Task: estimate the r2SCAN+rVV10 result for ThMn2C (P4/nmm).
Answer: energy of formation -0.19 eV/atom

Task: estimate the r2SCAN result for monoclinic B2 Nb1 Ni2 V1 (P21/m).
Answer: energy of formation -0.58 eV/atom

Q: What does PBE give for monoclinic B3 O6 Si1 (C2)?
A: The volume is 29.3 Å³/atom.

Q: What does r2SCAN give for LiHfIrSn (F-43m)?
A: The volume is 16.6 Å³/atom.

Q: What does PBEsol give for cubic Co1 Pd1 Zn2 (Fm-3m)?
A: The density is 9.81 g/cm³ and the states at Fermi level is 0.48 per eV per atom.

Q: What does PBE give for PrBO3 (Pna21) (remark: 4f moments left out)?
A: The net moment is 0.00 μB/atom.

Task: estimate the HSE06 result for Li2CaGe (Pmmn).
Answer: volume 21.0 Å³/atom

Q: What does HSE06 give for tetragonal Bi1 Ca1 I1 O2 (I4mm)?
A: The calculated least direct gap is 3.31 eV.